First-principles data

iridium–platinum neutral-atom pair in isolation, classical trajectories on the repulsive branch of the lowest potential curve found, Ir impinging on stationary Pt, laboratory impact energy by scalar-relativistic r2SCAN (remark: not checked against measurements) → elastic stopping cross section at 199 eV 536 eV Å², elastic stopping cross section at 596 eV 1100 eV Å², elastic stopping cross section at 1985 eV 2240 eV Å², elastic stopping cross section at 5956 eV 3950 eV Å²
monoclinic HfO2, substitutional beryllium impurity at the hafnium site (BeHf), charge -2, C1 symmetry, atom: the defect's Be, with 3 O and 1 Hf as neighbours by r2SCAN → ω_E (stiffest axis, all other atoms clamped) 886 cm⁻¹, second-highest vibrational wavenumber from the single-atom partial Hessian (all other atoms frozen) 701 cm⁻¹, ν̃_E (softest axis, all other atoms fixed) 490 cm⁻¹
β-Si3N4(0001) with 6.0 OH and 6.0 NH per nm², carrying the product of O-H* + MoO2(acac)2 → O-MoO2(acac)* + Hacac, reaction MoO2(acac)* + H2 → MoHO2* + Hacac, lateral cell area: 1.50 nm² by r2SCAN+rVV10 (remark: the slab has a lower form) → zero-point correction to the activation energy measured from the separated reactants 0.13 eV
clean Au(100) surface after uptake of 5.9 Br atoms/nm², removal of one surface atom as AuBr(g), lateral cell area of 1.34 nm² by rev-vdW-DF2//r2SCAN+rVV10 (remark: not checked against measurements; an upper bound) → removal energy at the easiest site found, with any ligands taken from the surface 3.12 eV
bare Ru(0001), C atom (bonded to 3 H and N; C-N 1.45 Å; one of 4 alike) of intact adsorbed Sn(NMe2)4, coverage 0.99 per nm² by r2SCAN ΔSCF on r2SCAN+rVV10 geometries (remark: not checked against measurements; partly dissociated, with a bond stretched by over 18%; at best metastable, as a reacted form is lower) → ΔBE(C 1s) relative to C bound to 3 H and N in TDMASn vapor after adding the pre-adsorption work function φ -1.09 eV, ΔE_initial(C 1s) relative to C bonded to 3 H and N in Sn(NMe₂)₄(g), after adding the work function Φ of the adsorbate-free surface 1.48 eV, final-state (screening) part of the C 1s shift (relative to C bonded to 3 H and N in gaseous Sn(NMe2)4, after adding the adsorbate-free surface's work function) -2.57 eV
gas-phase dissociative ionization e⁻ + FeCpMe(CO) → FeCp(CO)⁺ + CH3 + 2 e⁻ by PBE0-D3(BJ)//ωB97X-D3(BJ) (remark: not checked against measurements; a ground state's spin is unsure) → reaction threshold energy from thermochemistry at 0 K 8.79 eV
rutile TiO2 with 2 Ti replaced by Pb and 2 oxygen vacancies in a supercell of 8 formula units, lowest-energy configuration found, relaxed to zero stress, space group Cm, parent rutile axes with a ≤ b by r2SCAN+rVV10 (remark: this method missed its lab check; the rutile cell is probably only metastable; the rutile cell is partly reconstructed; the cell is polar, so this may be a frozen ferroelectric's response; undoped rutile TiO2 comes out much too soft) → soft-mode frequency ω_s in the a direction 138 cm⁻¹, polar soft-mode frequency ω_SM along b 138 cm⁻¹, soft-mode frequency (E ∥ c) 47 cm⁻¹, proportion of the ionic dielectric response along a arising from the soft phonon 0.21, proportion of the ionic dielectric response along b arising from the soft phonon 0.21, soft-mode dielectric strength normalised to the sum over all polar phonons (E ∥ c) 0.41
F-substituted α-Al2O3(0001) (initially bare, 2.9 O replaced per nm², 2 F per replaced O), reaction O(surface) + 2 HF(g) → 2 F(surface) + H2O(g), lateral cell area of 1.37 nm² by r2SCAN+rVV10 (remark: not checked against measurements) → mean energy change of the reaction on going from zero to this coverage -2.96 eV, coverage-averaged reaction energy, 0.7 nm⁻² → this coverage -3.07 eV
TiTaN2 (titanium tantalum nitride) (I41/amd, tetragonal), substitutional nickel impurity at the titanium site (NiTi), chemically ordered alloy by r2SCAN → q_Bader(Ni) 0.46 e, local magnetic moment on Ni 0.0 Bohr magnetons, relaxation volume 2.4 Å³, shortest Ni-N interatomic distance 1.92 Å
hydroxylated α-cristobalite SiO2(101) (single silanols, 4.9 OH/nm²), C atom (bonded to H, 2 C and Mg; one of 7 alike) of intact adsorbed MgCp2, adsorbed at an areal density of 0.61/nm² by r2SCAN ΔSCF on r2SCAN+rVV10 geometries (remark: not checked against measurements; partly dissociated, with a bond stretched by over 18%) → C 1s BE shift from Cp2Mg vapor (reference atom: C bonded to H, 2 C and Mg) -0.48 eV, initial-state part of the C 1s shift (relative to C bonded to H, 2 C and Mg in gaseous MgCp2) 0.20 eV, final-state (screening) part of the C 1s shift (relative to C bonded to H, 2 C and Mg in gaseous MgCp2) -0.68 eV
gas-phase reaction SiF3(NHtBu) → SiF3(NH2) + Me2C=CH2 by transition-state theory on CCSD(T)//PBE0-D3(BJ) (remark: not checked against measurements) → log10[k∞(200 °C)/s⁻¹] -18.5, log10[k∞(300 °C)/s⁻¹] -12.9, log10[k∞(400 °C)/s⁻¹] -8.9
interstitial F solute at the asymmetric 52.2° Σ75 (3 -4 0)/(2 -11 10) boundary in fcc Cu, site ranked 33 of 62 by stability with a machine-learned interatomic potential (1 = most stable), 1.04 solute atoms/nm² by r2SCAN + Landauer transport (remark: this method missed its lab check on pure metals' clean boundaries; the solute changed the boundary's structure) → ΔRA relative to the clean boundary 0.089 fΩ m², resistance–area product (RA) 0.284 fΩ m², 1 − T̄ (T̄ = mean electron transmission probability) 24.9 %, Landauer conductance divided by cross-sectional area 0.8768 ×10¹⁵ S/m²